Computed values

HSE06 run on Pt7Ga in No. 225, lattice fixed to that of Rh7Ga finished: computed band gap Eg = 0.00 eV
r²SCAN+D3(BJ) run on ordered MgS0.25Te0.75 in No. 156 finished: computed band gap Eg = 2.53 eV